compound  case  theory  remark  Ea from the adsorbed reactant [eV]
Mo(NH₃)I* decomposition to Mo(NH₂)I* + H* over Mo/N-terminated β-Mo₂N(001)  -  rev-vdW-DF2  this method missed its lab check  0.78
reaction hfac* → CHC(CF3)O* + CF3CO* on Rh(211)  hfac: hexafluoroacetylacetonate  optB88-vdW//rev-vdW-DF2  the same calculation in rev-vdW-DF2 missed its lab check  0.82
the reaction BO* → B* + O* on Si-terminated NbSi2(10-12)  -  RPBE//rev-vdW-DF2  -  0.64
Cl-elimination step SiCl₂N(C(CH₃)(NCH₃))(CH₃)(ad) → SiClN(C(CH₃)(NCH₃))(CH₃)(ad) + Cl(ad) on the Ni/Si termination of NiSi(111)  -  optB88-vdW//rev-vdW-DF2  the same calculation in rev-vdW-DF2 missed its lab check  0.50
the reaction C2H5* → CH3* + CH2* on Mo(321)  -  rev-vdW-DF2  this method missed its lab check  1.37
the reaction cyclo[CCHCH(O)CH2CH2CH]* → cyclo[CCCH2CH2CH(O)CH]* + H* on Ru(0001)  -  r2SCAN+rVV10//rev-vdW-DF2  the same calculation in rev-vdW-DF2 missed its lab check  0.42
SiH₃* → SiH₂* + H* on the Mo/Si-terminated (110) surface of tetragonal MoSi₂  -  optB88-vdW//rev-vdW-DF2  the same calculation in rev-vdW-DF2 missed its lab check  0.26
CCHCO* dissociation into CHC* and CO* on Ir(211)  -  r2SCAN+rVV10//rev-vdW-DF2  the same calculation in rev-vdW-DF2 missed its lab check  0.37